{"compound": "sapphire (Al2O3)", "system": "defect pair of an O vacancy and C incorporated on the Al sublattice, spin-polarized, total moment 0 μB at charge state +3 and 1 μB at charge state +2, not the lowest-energy structure but a metastable one at charge state +3", "method": "HISS + one-dimensional multiphonon theory with HSE06 coupling", "remark": "one charge is never the lowest (negative U); the repulsion is overstated; such values missed their lab check badly, and real capture can be far faster", "σ_p(T = 300 K) for direct multiphonon capture of a hole at a defect of charge +2 [cm²]": 9.2e-23}
{"compound": "Pt(MeCp)Me3 adsorbed on Ge(100)-(2×1), with one Cl on each dimer atom", "system": "molecular adsorbate, areal density 0.78 nm⁻²", "method": "r2SCAN+rVV10", "minimum non-bonding separation of adsorbate H from surface Cl [Å]": 2.80, "largest Δd(Pt-C) on adsorption [Å]": 0.025}
{"compound": "zircon-type HfSiO4", "system": "Ti incorporated on the Hf sublattice, spin-polarized, total moment 0 μB at charge state 0 and 1 μB at charge state -1", "method": "r²SCAN", "remark": "this method missed its lab check", "(-/0) CTL above the VBM [eV]": 3.40, "(-/0) CTL below the CBM [eV]": 2.60}
{"compound": "amorphous HfO2 surface at a coverage of 6.7 F atoms per nm²", "system": "F atom (bonded to W; one of 3 alike) of intact adsorbed WF6, adsorbed at a surface density of 0.84 × 10¹⁴ per cm²", "method": "r2SCAN ΔSCF on r2SCAN+rVV10 geometries", "remark": "its lab check passed, but had no case like this; one small patch, and a learned potential made the glass; the surface is metastable, as it has a lower form; a bond of the surface opens", "E_B(F 1s) (adsorbate-free surface E_vac = 0, calibrated to one experimental line) [eV]": 690.81}
{"compound": "alpha-quartz GeO2", "system": "Y incorporated on the Ge sublattice, spin-polarized, total moment 2 μB at charge state +1 and 1 μB at charge state 0", "method": "r²SCAN", "remark": "it has rearranged away from the named sites; the same atoms are lower as another defect; the spin is unsure", "ΔQ (+1/0) [amu^½ Å]": 7.88, "maximum atomic displacement between charge states +1 and 0 [Å]": 0.52}
{"compound": "4H-SiC(0001), with one OH on each top Si atom", "system": "ordered monolayer of the aminosilane C12H29NSi (O-H* + R-SiMe2(NMe2) → O-SiMe2R* + HNMe2, R = octyl), Γ = 3.05 molecules nm⁻², 1/cell", "method": "r2SCAN+rVV10 on rev-vdW-DF2 geometries", "remark": "this kind of calculation missed its lab check; on the hexagonally stacked one of this polytype's two terraces; such changes were mostly too negative; the uncoated slab has two close forms, which differ in work function", "work function shift ΔΦ on coating (vacuum-level step, excluding band bending) [eV]": -0.05}
{"compound": "non-crystalline In–Ga–Zn oxide with [In]:[Ga]:[Zn] = 3:1:2", "system": "O atom (of a hydroxyl; neighbours Zn at 2.14 Å (which has 4 O), In at 2.22 Å (6 O), Zn at 2.23 Å (5 O); H at 0.965 Å; 0.97 Å from the defect) at interstitial H (charge -1; as a hydroxyl; nearest metals Ga at 2.6 Å, In at 2.7 Å, In at 2.7 Å, Zn at 2.8 Å and Zn at 2.8 Å)", "method": "r2SCAN ΔSCF", "remark": "a learned potential made the glass; metals trap two of the electrons, and in HSE06 such forms are almost never as stable as charge +1; includes a lasting rearrangement of the glass; without the cell's charged background, about 0.2 eV higher per unit of positive charge", "O 1s core-level shift (CLS) from the mean O binding energy in the pristine film [eV]": 1.24}
{"compound": "intermediate of the gas-phase reaction Ru(EtCp)(dmpd) + Si(NH2)4 → Ru(dmpd)(NH2) + Si(NH2)3(cyclo[C(CH2CH3)CHCHCHCH])", "system": "singlet, with both the old and the new bonds; second reactant: a molecular model of an amino group; surface modeled: silicon nitride; dmpd: 2,4-dimethylpentadienyl", "method": "ωB97M-V//ωB97X-D3(BJ)", "remark": "not checked against measurements", "enthalpy relative to the separated reactants at 298 K [kJ/mol]": 167.3}
{"compound": "Hf–O bond cleavage by HCl in the hafnium silicate cluster model Hf(OH)3-OSi(OH)3 in aqueous solution", "system": "3 additional explicit water molecules, 1 M preassociated etchant, incoming ligand binds to the metal first", "method": "r2SCAN-D4/SMD//B3LYP-D4", "remark": "this method missed its lab check; includes the metal's uptake of water; the metal may hold too few waters; forms with a further bridge, which can be much lower, were left out", "ΔG of TS1 for Hf-Cl bond formation at 25 °C with respect to the separate reactants [kJ/mol]": -43.2}
{"compound": "decomposition of Al(CH3)2Cl* to Al(CH3)2* + Cl* on the Al/Ni termination of NiAl(110) in the presence of preadsorbed aluminum (12.8 atoms/nm²)", "system": "slab area 0.94 × 10⁻¹⁴ cm² per cell", "method": "optB88-vdW//rev-vdW-DF2", "remark": "the same calculation in rev-vdW-DF2 missed its lab check on clean surfaces' barriers; an adsorbed state may be short-lived; the surface itself rearranges; further bonds break past the saddle", "reverse barrier height, E_b,rev, from products at infinite separation on the surface [eV]": 0.15}
{"compound": "the aqueous cleavage of the Si-Br bond of Si(SiH3)3-Br (a cluster model of silicon after a halogen's etch) by F⁻", "system": "1 further explicit water, etchant at 1 mol/L, associative path", "method": "LC-ωPBE-D3(BJ)/SMD//B3LYP-D4", "remark": "this method missed its lab check; no saddle was found, so a constrained structure stands in for it; with so few waters the separated reactants lie too high, so the etchant seems too reactive", "ΔG_TS2 relative to the free reactants (Si-Br breaking, T = 25 °C) [kJ/mol]": -63.9}
{"compound": "pristine C54 TiSi2(001)", "system": "surface Ti atom (bonded to 8 Si, and to Cl and W of the adsorbate; level with the adsorbate-free surface's top heavy atom; one of 2 alike) beside intact adsorbed WCl5, adsorbed at a surface density of 0.64 × 10¹⁴ per cm²", "method": "PBEsol ΔSCF on r2SCAN+rVV10 geometries", "remark": "its lab check passed, but had no case like this; the thin slab distorts; the surface is metastable, as it has a lower form; its calibration, in a metal, may not carry over; at best metastable, as a reacted form is lower", "E_B(Ti 2p3/2) (E_F = 0, calibrated to one experimental line) [eV]": 453.98}
{"compound": "surface reaction Ir(CH2CHCH2)(ads) + O(ads) → Ir(ads) + CH2CH(CH2)O(ads) on Ir(100)", "method": "harmonic transition-state theory on RPBE//rev-vdW-DF2", "remark": "the saddle is only one stage's, and another may be higher; DFT didn't follow the whole path; an earlier saddle may be higher", "log10 k_fwd (s⁻¹ per site, unit coverages) at 200 °C": -2.7, "log10 k_fwd (s⁻¹ per site, unit coverages) at 300 °C": 0.0, "log10 k_fwd (s⁻¹ per site, unit coverages) at 400 °C": 1.8, "log10 of the site-normalized backward rate constant in s⁻¹ at unit coverages, 300 °C": 4.5}
{"compound": "Si–Ge bond cleavage in SiH(GeH3)2-GeH3 (a cluster model of SiGe) by aqueous F⁻ in the presence of NH4⁺", "system": "associative reaction path, 1 M etchant as a preformed complex, 3 added explicit waters", "method": "ωB97M-V/C-PCM//B3LYP-D4", "remark": "this method missed its lab check; ωB97M-V's barriers for Ge and SiGe are far above those from measured etch rates", "Gibbs free energy barrier at 25 °C (largest rise from the reactants or any preceding minimum) [kJ/mol]": 89.6, "log₁₀(k_TST/s⁻¹) per bond (25 °C, [preassociated etchant] = 1 M)": -2.9}
{"compound": "zinc-blende BP", "space_group": "F-43m", "system": "Gd incorporated on the B sublattice", "method": "DD-RSH-CAM", "remark": "not converged with the cell's size", "300 K emission peak width (FWHM) for capture of a CBM electron by the +1 charge state [eV]": 0.22}
{"compound": "Ga2O3 in the amorphous state", "system": "Ga atom (with a share of the trapped electrons; neighbours O at 1.88 and 1.99 Å; H at 1.58 Å; nearest metal Ga at 2.40 Å; 1.0 Å from the defect) at an O vacancy with one H 2.3 Å away (charge -1; as H on metal; the missing O was bonded to 3 Ga; the metals nearest to the vacant site are Ga at 1.0 Å, Ga at 1.7 Å, Ga at 3.0 Å, Ga at 3.5 Å and Ga at 3.6 Å)", "method": "r²SCAN", "remark": "such values missed their lab check; a learned potential made the glass; metals trap two of the electrons; includes a lasting rearrangement of the glass; the sign means little, as η is near 1", "⁷¹Ga NMR quadrupolar coupling parameter C_Q [MHz]": 27.3, "quadrupolar asymmetry": 0.98}
{"compound": "sphalerite (ZnS)", "system": "P incorporated on the S sublattice, spin-polarized, total moment 1 μB at charge state +2 and 0 μB at charge state +1", "method": "HISS + one-dimensional multiphonon theory with HSE06 coupling", "remark": "one charge is never the lowest (negative U); the carrier changes its orbital on the way; such values missed their lab check badly, and real capture can be far faster", "σ_p(T = 300 K) for direct multiphonon capture of a hole at a defect of charge +1 [cm²]": 5.6e-18}
{"compound": "NH3 adsorbed on Mo(321) precovered with 3.0 (CH3)3CN per nm²", "system": "1.67 nm² cell", "method": "optB88-vdW//rev-vdW-DF2", "remark": "the same calculation in rev-vdW-DF2 missed its lab check on clean surfaces; the layer rearranges into a lower form than its reference; the search may have missed a lower arrangement of the layer", "adsorption energy E_ads (negative = bound) [eV]": -1.03}
{"compound": "otherwise hydrogen-terminated Si(111) surface", "system": "band of the Si-Si stretch of SiH3 bonded to Si (mixed with the motion of the slab's own bonds; 2 modes per cell) at the reacting site after the step Si2H6(g) → SiH3* + SiH3* (at two neighbouring top atoms (bare Si and bare Si)), computational cell 1.2 nm² in area", "method": "GGA-PBEsol", "remark": "the product may have lower forms", "harmonic vibrational frequency (intensity-weighted average) [1/cm]": 445}
{"compound": "clean TiN(100) after replacing N with 3 Cl at 5.6 nm⁻²", "system": "recoil ejection of TiCl3 from the surface, outward momentum normal to the surface imparted to the entire TiCl3 moiety, attached via 2 Ti–Cl bonds with its Ti lying 1.39 Å beneath the topmost atom, 0.71 nm² simulation cell, 0 K", "method": "r²SCAN", "pre-kick mean Ti-Cl bond length to the surface [Å]": 2.42, "⟨d(Ti-Cl)⟩ within the group before the kick [Å]": 2.20, "total Bader charge of the group before recoil [e]": 0.51, "Bader charge on the kicked Ti atom before the kick [e]": 1.98, "average QTAIM charge of the Cl atoms directly bonded to it before the impulse [e]": -0.63}
{"compound": "bare Al(111)", "system": "band of the antisymmetric deformation of CH3 bonded to Si (mixed with the umbrella of CH3 bonded to N; 7 modes per cell) at the reacting site before the step SiMe3* → SiMe2* + Me* (earlier: SiMe3(NMe2) dissociates at its bond to NMe2), 1.1 nm² cell", "method": "rev-vdW-DF2", "remark": "not checked against measurements", "out-of-plane IR intensity per cell [km/mol]": 2.1}
{"compound": "amorphous In-Ga-Zn oxide (In:Ga:Zn = 3:2:1)", "system": "Ga atom (bonded to 4 O; 3.85 Å from the defect) at interstitial H (charge -1; as a hydroxyl; nearest metals Ga at 2.3 Å, Ga at 2.6 Å, Zn at 2.6 Å, Ga at 2.7 Å and In at 2.9 Å)", "method": "r²SCAN", "remark": "not checked against measurements; a learned potential made the glass; it may ionize in a larger cell; metals trap two of the electrons, and in HSE06 such forms are almost never as stable as charge +1; without the cell's charged background, about 0.2 eV higher per unit of positive charge; with the core hole its sign may differ", "initial-state Ga 1s core-level binding energy shift relative to the Ga average in the defect-free film [eV]": -0.04, "initial-state Ga 1s core-level shift (CLS) from the same atom's binding energy in the pristine structure [eV]": -0.11}
{"compound": "CaF2", "space_group": "Fm-3m", "system": "O on F's site next to O on F's site, in its lowest form at each charge", "method": "HSE", "remark": "an unsure charge correction; not checked against measurements", "∂(ε(+2/+1) − E_VBM)/∂P [meV/GPa]": -51, "pressure derivative of the (+2/+1) level depth below the conduction-band minimum [meV/GPa]": 127}
{"compound": "In on free-standing pristine 1L h-BN under +4% biaxial strain (tensile)", "system": "adsorption geometry, 72-atom sheet under periodic boundary conditions", "method": "HSE06+rVV10 on r2SCAN+rVV10 geometries", "HOMO energy referenced to vacuum at the atom-bearing face [eV]": -3.14, "energy of the lowest unoccupied state referenced to the atom-side vacuum level [eV]": -2.21}
{"compound": "MgO", "space_group": "Fm-3m", "system": "defect pair of H in an interstitial position and N incorporated on the O sublattice, charge +1, spin 1/2, about Cs symmetry, nucleus: H with 1 N at 1.02 Å and 3 Mg at 1.89 to 1.94 Å, part of the defect, 1.02 Å from the atom with the most spin", "method": "r2SCAN on HSE06 geometries", "isotropic component of the ¹H hyperfine tensor [MHz]": -40.9, "electron–nuclear dipolar coupling A_dip of ¹H (A∥ = A_iso + 2A_dip) [MHz]": 22.1, "local spin population from Voronoi analysis [electrons]": 0.037}
{"compound": "C", "space_group": "Fd-3m", "system": "defect pair of substitutional N and substitutional Be, charge +1, spin 1, about C3v symmetry, nucleus: N with 3 C at 1.51 Å and 1 Be at 1.59 Å, part of the defect, 2.75 Å from the atom with the most spin", "method": "HSE", "¹⁴N isotropic hyperfine coupling constant [MHz]": -1.41, "nitrogen-14 anisotropic hyperfine parameter (A∥ − a)/2 [MHz]": -0.10, "C_Q(¹⁴N) [MHz]": -4.91, "η_EFG": 0.00, "local spin population from Voronoi analysis [electrons]": 0.007, "l = 0 projected spin population in the atom's PAW sphere [electrons]": -0.001}
{"compound": "2H-AlN", "system": "Ce incorporated on the Al sublattice, neutral defect, S = 1/2, concentration 1 × 10²⁰ cm⁻³, directionally averaged", "method": "PBEsol (partly with r2SCAN force constants) + T-matrix and Boltzmann transport", "remark": "the same calculation in r2SCAN missed its lab check; leaves out scattering by the defect's spin or reorientation; sensitive to a small gap between the defect's levels", "relative reduction in κ_ph (300 K) [%]": 67, "increase in inverse thermal conductivity at 300 K [m K/kW]": 6.6}
{"compound": "zinc-blende InP", "space_group": "F-43m", "system": "defect pair of O incorporated on the P sublattice and N incorporated on the P sublattice, charge -1, C1 but nearly Cs symmetry, local vibrational mode: the 3rd highest of 5", "method": "r²SCAN", "ν_harm(¹⁸O) − ν_harm(¹⁶O) for isotopic substitution of the defect O [1/cm]": -23.2}
{"compound": "Ti-substituted Pca2₁ Hf0.25Zr0.75O2, 3.12% of cation sites", "system": "fully relaxed, single Zr24Hf7TiO64 SQS", "method": "DFT-LDA", "remark": "not checked against measurements", "lattice parameter a [Å]": 5.200, "b-axis length [Å]": 4.997, "unit-cell parameter c [Å]": 5.015}
{"compound": "surface step ZrF4* + AlCl2* → AlCl2F* + ZrF3* at the Al-terminated (110) facet of D0_23-type ZrAl3", "method": "harmonic transition-state theory on optB88-vdW//rev-vdW-DF2", "remark": "the same calculation in rev-vdW-DF2 missed its lab check on barriers", "log10 k_fwd (s⁻¹ per site, unit coverages) at 200 °C": 5.8, "log10 k_fwd (s⁻¹ per site, unit coverages) at 300 °C": 7.1, "log10 k_fwd (s⁻¹ per site, unit coverages) at 400 °C": 8.0, "log10 of the site-normalized backward rate constant in s⁻¹ at unit coverages, 300 °C": 10.8}
{"compound": "uncovered (111) face of platinum", "system": "surface Pt atom (bonded to H and 9 Pt, and to Si of the adsorbate; 0.1 Å above the adsorbate-free surface's top heavy atom; one of 3 alike) beside reacted Si2H6 (split into 2 × SiH (on Pt) and 4 × H (on Pt)), adsorbed at a surface density of 0.94 × 10¹⁴ per cm²", "method": "PBEsol ΔSCF on r2SCAN+rVV10 geometries", "remark": "its lab check passed, but had no case like this; other products may be lower", "E_B(Pt 4f7/2) (E_F = 0, calibrated to one experimental line) [eV]": 71.58, "Pt 4f7/2 BE shift from the substrate signal [eV]": 0.52}
{"compound": "gas-phase formation of BBr2CH2CH3 and Al(C2H5)2Br from BBr3 and Al(C2H5)3 via ligand exchange", "method": "ωB97X-D3(BJ)", "length of the newly formed B–C bond in the first product [Å]": 1.56, "Mayer bond order of the first product's new boron–carbon bond": 1.17, "Hirshfeld partial charge on the B atom of the first product [e]": 0.14, "new Al–Br bond length in the second product [Å]": 2.27, "MBO(Al–Br) for the new bond in the second product": 1.12, "Al Hirshfeld charge (product 2) [e]": 0.54}